In₄NP₂As in Pm, monoclinic | r2SCAN meta-GGA | bulk modulus: 74 GPa